DFT results

r2SCAN run on Cs₂EuP₂O₇ (space group C2/c, #15) finished: magnetic moment per atom = 0.6 μ_B/atom
r2SCAN run on CoNi₁₄Ru (space group Amm2, #38) finished: magnetic moment per atom = 0.8 μ_B/atom
r²SCAN+rVV10 run on InGa₂UCl₈ (space group P2/m, #10) finished: magnetic moment per atom = 0.0 μ_B/atom
r²SCAN+rVV10 run on K₃PbCe₃S₈ (space group R-3m, #166) finished: magnetic moment per atom = 0.1 μ_B/atom
r²SCAN+U run on Tl₃Cd₂VF₉ (space group P-3m1, #164) finished: magnetic moment per atom = 0.2 μ_B/atom
r2SCAN run on FeRh₆Pt₅ (space group Immm, #71) finished: magnetic moment per atom = 0.0 μ_B/atom
r2SCAN run on FeSi2 (space group C2/m) finished: magnetic moment per atom = 0.0 μ_B/atom
r²SCAN+U run on Sr2MnNbO6 (space group I4/mmm) finished: magnetic moment per atom = 0.0 μ_B/atom